First-principles data

Compound; Symmetry; Case; Theory; Remark; Result
polar orthorhombic Hf0.25Zr0.75O2 (space group 29) with cation-site Mg at 6.25% and compensating O vacancies on 3.12% of the O sublattice; -; unstressed, one Zr23Hf7Mg2O62 SQS, uniform polarization inversion, SA-type oxygen displacement across the cation planes, Pbcm structure on the path; r2SCAN meta-GGA; "the same calculation in r2SCAN+rVV10 missed its lab check; real films switch at far lower fields"; "intrinsic switching field from the maximum slope of the energy path, forward 19.2 MV/cm; backward intrinsic coercive field (maximum-slope estimate from the switching path) 14.0 MV/cm"
pristine Ge(001)(2×1); -; band of the Ge-Si stretch of SiH2 bonded to C and Ge (one mode per cell) at the reacting site after the step SiH3CH3(g) → SiH2CH3* + H* (at the two atoms of one dimer (bare Ge and bare Ge)), slab model with a cell area of 2.6 nm²; r²SCAN+rVV10; the product may have lower forms; "harmonic vibrational wavenumber ν̃ 347 1/cm; harmonic wavenumber with deuterium substituted for hydrogen 332 1/cm"
bare cubic TaN(100), distorted; -; "surface Ta atom (bonded to H and 4 N, and to Si of the adsorbate; 0.5 Å below the adsorbate-free surface's top heavy atom; one of 2 alike) beside reacted SiH3 (split into SiH (on N and Ta) and 2 × H (on Ta)), coverage 0.65 per nm²"; r²SCAN ΔSCF on r²SCAN+rVV10 geometries; "its lab check passed, but had no case like this; the thin slab distorts; the surface is metastable, as it has a lower form; the slab is probably too thin, so it may be 0.4 eV off; its calibration, in a metal, may not carry over; other products may be lower"; EB(Ta 4f7/2) (EF = 0, calibrated to one experimental line) 23.09 eV
amorphous In-Zn oxide (In:Zn = 1:3); -; "O atom (bonded to 4 Zn; 3.32 Å from the defect) at an O vacancy holding one H (charge +1; as H on metal; the missing O was bonded to 4 Zn; nearest metals Zn at 1.9 Å, Zn at 2.0 Å, Zn at 2.1 Å, Zn at 2.7 Å and Zn at 3.4 Å)"; r2SCAN meta-GGA; "not checked against measurements; a learned potential made the glass; without the cell's charged background, about 0.2 eV higher per unit of positive charge; with the core hole its sign may differ"; "O 1s XPS binding energy shift (initial-state approximation) referenced to the mean of all O sites in the defect-free film 0.48 eV; O 1s binding energy shift in the initial-state approximation, relative to the same atom without the defect 0.25 eV"
OH-terminated amorphous SiO2 (4.1 OH nm⁻²); -; "etch step (*O)2SiF2 + H(g) → (*O)SiHF2 + *O• (H• breaking the Si-O back bond, from the Si side; once the site has reacted with 1 HF), site with one Si having initial d(Si–F) = 1.57, 1.58 Å and d(Si–O) = 1.60, 1.61 Å, breaking the 1.61 Å bond, cell area 1.45 nm²"; r²SCAN+rVV10; "one patch of a glass that a learned potential made; one site of one small amorphous model; the surface is metastable, as it has a lower form"; "position of the slab's highest filled level prior to reaction, with the vacuum level set to zero -8.03 eV; energy of the lowest unoccupied state of the initial slab, referenced to vacuum -1.70 eV"
3C-SiC (space group F-43m) doped with 3.0×10²¹ cm⁻³ Ti occupying 6.25% of the Si sites; -; regularly spaced neutral dopants, constrained to the pristine r2SCAN cell, no SO coupling; r2SCAN meta-GGA; not checked against measurements; "VBM shift upon doping, with host-core alignment -0.209 eV; band-unfolding weight of the VBM state 92 %; percentage contribution of titanium to the valence band maximum (VBM) 4.7 %; EC(doped) − EC(undoped) with the host cores aligned 0.025 eV; remaining spectral weight at the bottom of the conduction band 84 %; proportion of the CBM wavefunction residing on Ti 11 %"
ScI3 + SiH2Cl2 reaction ScI3(g) + 5/2 SiH2Cl2(g) → ScSi(s) + 3/2 SiI2(g) + 5 HCl(g); -; -; r²SCAN+rVV10//rev-vdW-DF2; this method missed its lab check, putting depositions too far uphill; "ΔEel for the reaction 6.77 eV; Gibbs free energy change at 200 °C for gaseous reactants and products each at 1 bar 4.86 eV; Gibbs free energy change at 300 °C for gaseous reactants and products each at 1 bar 4.49 eV; Gibbs free energy change at 400 °C for gaseous reactants and products each at 1 bar 4.12 eV"
quartz-type GeO2; -; complex formed by the H interstitial and a substitutional N impurity at the O site (H_i–N_O), charge +1, spin 1/2, about C1 symmetry, nucleus: Ge with 3 O at 1.71 to 1.73 Å and 1 N at 1.91 Å, 1.91 Å from the atom with the most spin, mean of 2 alike; DD-PBE0 on HSE06 geometries; -; "germanium-73 quadrupole coupling constant (QCC) -45.7 MHz; atomic spin population (Voronoi partitioning) -0.007 electrons"
a-InGaZnO (In:Ga:Zn = 5:1:3); -; "Zn atom (bonded to 5 O; 2.30 Å from the defect) at interstitial H (charge -1; as a hydroxyl; nearest metals Zn at 2.3 Å, In at 2.6 Å, Ga at 2.8 Å, In at 2.9 Å and Zn at 3.0 Å)"; r2SCAN meta-GGA; "not checked against measurements; a learned potential made the glass; it may ionize in a larger cell; metals trap two of the electrons, and in HSE06 such forms are almost never as stable as charge +1; without the cell's charged background, about 0.2 eV higher per unit of positive charge; with the core hole its sign may differ"; "Zn 1s XPS binding energy shift (initial-state approximation) referenced to the mean of all Zn sites in the defect-free film -0.25 eV; Zn 1s binding energy shift in the initial-state approximation, relative to the same atom without the defect -0.13 eV"
an extra Ir atom in amorphous GeSe; -; charge +3, mean over cells' lowest sites; r2SCAN meta-GGA; "this method missed its lab check; a learned potential made the glass"; shortest Ir–X distance (X = any atom) 2.39 angstrom
amorphous In-Ga mixed oxide with a molar In-to-Ga ratio of 1:2; -; "In atom (bonded to 5 O; to 6 O without the defect; 1.99 Å from the defect) at an O vacancy (charge 0; the missing O was bonded to 3 In and 1 Ga; nearest metals Ga at 1.8 Å, In at 2.0 Å, In at 2.0 Å, In at 2.8 Å and In at 3.6 Å)"; r2SCAN meta-GGA; "such values missed their lab check, which had only other elements; a learned potential made the glass"; "C_Q (e²qQ/h) of ¹¹⁵In 290 MHz; quadrupolar asymmetry parameter ηQ 0.50"
substitutional Ru on the Sc site at the Al3Sc(111)/Ti(0001) coincidence interface; -; Γ = 1/0.87 atoms/nm², 1:4 interface supercell, twisted by 0°, Ti lattice strained -1.6% and -1.6%; r2SCAN meta-GGA; "this method missed its lab check; an idealized interface, with no sites tried inside the Ti; the conductor would break within itself first"; "Rice-Wang ΔW_sep per solute, solute retained on the cleaved Al3Sc surface (< 0 embrittling) 0.29 eV; change in interfacial work of separation ΔW_sep per area, solute on the Al3Sc side after fracture 0.05 J m-2"
amorphous Ga-Zn mixed oxide with a molar Ga-to-Zn ratio of 1:1; -; "Ga atom (bonded to 5 O and 1 H; to 5 O without the defect; 1.80 Å from the defect) at interstitial H (charge -1; as H on metal; nearest metals Zn at 1.7 Å, Ga at 1.8 Å, Zn at 3.1 Å, Zn at 3.2 Å and Ga at 3.2 Å)"; r2SCAN meta-GGA; "such values missed their lab check; a learned potential made the glass; usually not the lowest form at this charge"; "nuclear quadrupole coupling constant C_Q of ⁷¹Ga -12.2 MHz; quadrupolar asymmetry parameter ηQ 0.26"
Hf0.5Zr0.5O2 + 12.5 at.% La + 6.25 at.% W (cation basis), orthorhombic Pbca, antipolar; -; unstressed, disorder represented by a single Hf13Zr13La4W2O64 quasirandom cell; DFT (PBEsol); not checked against measurements; "smallest pseudocubic lattice constant 5.092 angstrom; intermediate edge length of the pseudocubic cell 5.132 angstrom; long-axis lattice parameter of the pseudocubic cell 5.289 angstrom"
ZrC; Fm-3m, No. 225; Nb diffusion by exchange with a vacancy, Zr-substitutional, in a pair with V_Zr, rich limits at Δμi = 0 or zero vacancy formation energy, whichever is reached first, without other compounds; r2SCAN meta-GGA; "this method missed its lab check; a lower path may be missing; may be too low, as another hop didn't converge; diffusion in real samples may be far faster"; "Q with thermal equilibrium vacancies (Zr-rich limit) 12.51 eV; Q with thermal equilibrium vacancies (C-rich limit) 11.37 eV"
monoclinic HfO2; P2_1/c, No. 14; complex formed by a substitutional W impurity at the Hf site and a substitutional Al impurity at the Hf site (WHf–AlHf), charge state +1; r2SCAN meta-GGA; -; "Bader charge of one O atom 3.7 Å from the defect center (higher value of the 2 types at that distance) -1.27 e; net Bader charge of one hafnium atom located 4.2 Å from the centre of the defect 2.65 e; net Bader charge of one hafnium atom located 5.2 Å from the centre of the defect 2.66 e"
reaction Pt(CH3)3(Cp)* → Pt(CH3)3* + (Cp)* on Si-terminated PtSi(011) (axes b < a < c) precovered with 5.7 Cl per nm²; -; periodic surface cell of 1.58 square nanometres; harmonic transition-state theory on optB88-vdW//rev-vdW-DF2; "the same calculation in rev-vdW-DF2 missed its lab check on clean surfaces' barriers; the surface itself rearranges; the layer rearranges into a higher form than its reference, and a lower one may exist; DFT didn't follow the whole path; may be too fast, as any rise to the separated fragments isn't counted"; "lg(k_fwd/s⁻¹) at 200 °C 1.7; lg(k_fwd/s⁻¹) at 300 °C 3.5; lg(k_fwd/s⁻¹) at 400 °C 4.8; common logarithm of the reaction probability per surface collision from the gas phase at 300 °C, layer blocking not included -9.4"
V_O near the SiO2/Ge(001) interface; -; 2.8 Å into the amorphous SiO2 from interface 2, at a site bonded to 2 Si, Fermi level at the VBM of Ge, against O2 molecules; HSE06 hybrid DFT; "one site in one model; not checked against measurements"; "defect formation energy in charge state +1 7.21 eV; defect formation energy in charge state 0 5.40 eV"
Sc substituting for one Ir atom 2.2 Å beneath the stepped Ir(211) surface; -; -; rev-vdW-DF2; -; "vertical offset of Sc above the highest atoms of the clean substrate -2.20 angstrom; shift of Sc from its lattice site 0.05 angstrom; nearest Sc–Ir separation 2.61 angstrom; Sc Bader charge 1.47 e; maximum host-atom displacement Δr_max 0.05 angstrom"
amorphous In-Ga mixed oxide with a molar In-to-Ga ratio of 3:1; -; "O atom (bonded to 2 In and 1 Ga; 3.16 Å from the defect) at interstitial H (charge -1; as H on metal; nearest metals Ga at 1.6 Å, In at 2.4 Å, In at 3.1 Å, In at 3.3 Å and Ga at 3.6 Å)"; r2SCAN meta-GGA; "such values missed their lab check; a learned potential made the glass; usually not the lowest form at this charge; includes a lasting rearrangement of the glass"; "nuclear quadrupole coupling constant C_Q of ¹⁷O 5.92 MHz; quadrupolar asymmetry parameter ηQ 0.37"
NbAl3; I4/mmm; Sc migration by the vacancy mechanism, on Al's site, paired with a vacancy of Al; RPBE on r²SCAN geometries; the same calculation in r2SCAN missed its lab check; activation energy of diffusion at a fixed vacancy concentration 1.14 eV
freestanding ZrO2 membrane with (101) faces and 8 cation layers, derived from the polar oIII polymorph (Pca2_1); -; bulk polarization along c, N in place of O on the positive termination and H⁺ bound to the negative one, 1 of each per 37 Å² cell; r²SCAN+rVV10; "not checked against measurements; the bare film is only metastable"; formation energy per surface charge pair from the bare film and NH3, with H2O as byproduct (negative values are favorable) 0.032 eV
HCOOH/Rh(111) (methylcyclopentadienyl precoverage 1.9 nm⁻²); -; periodic surface cell of 1.57 square nanometres; rev-vdW-DF2; -; "net charge of the adsorbed species by Bader analysis -0.10 e; work function shift upon adsorption -0.12 eV; top harmonic vibrational frequency of the adsorbed species 2965 1/cm"
P substituting for Cu at the Σ5 (310)[001] symmetric tilt grain boundary in fcc Cu; -; one P atom per 0.20 nm² of boundary, pulled along its normal at 0 K with the lateral lattice held, 40-site bicrystal 3.6 Å across at its narrowest with boundaries 12 Å apart, strain counted from the clean bicrystal's length, tension positive; RPBE; -; "normal stress at 0% strain 1.0 GPa; normal stress at 3% strain 4.9 GPa; normal stress at 6% strain 7.9 GPa; normal stress at 7.5% strain 8.9 GPa; normal stress at 8.25% strain 9.2 GPa; normal stress at 9% strain 7.6 GPa"